Calculated properties

* rhombohedral Ca2HfZrS6 (space group #146): PET-MAD-S 1.6+D3(BJ) (machine-learned potential) bulk elastic modulus 74 GPa
* sphalerite zinc telluride: PBEsol+D3(BJ)-ATM bulk elastic modulus 55 GPa [experimental value: bulk modulus = 50.9 GPa]
* orthorhombic ordered NbAs0.5P0.5 (space group #44): PET-OMat-S (machine-learned potential) bulk elastic modulus 172 GPa
* Nb3Mo3Al2C4 (space group P-3m1): MACE-MPA-0 (machine-learned potential) bulk elastic modulus 186 GPa